Computed values

Q: What does rev-vdW-DF2 give for atomic Mo adsorbed on Mo(111)?
A: The shortest bond between an Mo atom of the adsorbate and an Mo atom of the surface is 2.41 Å.